orthorhombic Ni4Ti7SiB12 (No. 47) by DFT (r2SCAN) => density 5.42 g/cm³, energy above competing phases 69 meV/atom, cohesive energy 6.34 eV/atom, states at Fermi level 0.28 per eV per atom
trigonal SnGaO2 (No. 147) by r²SCAN+rVV10 => density 5.91 g/cm³, energy above competing phases 77 meV/atom, cohesive energy 4.68 eV/atom, states at Fermi level 0.08 per eV per atom
tetragonal Na3K2B3 (No. 123), spin-restricted by DFT (r2SCAN) => density 1.13 g/cm³, cohesive energy 2.94 eV/atom, states at Fermi level 0.349 per eV per atom
triclinic Cu5C2S (No. 1) by DFT (r2SCAN) => density 6.02 g/cm³, energy above competing phases 59 meV/atom, cohesive energy 4.73 eV/atom, states at Fermi level 0.26 per eV per atom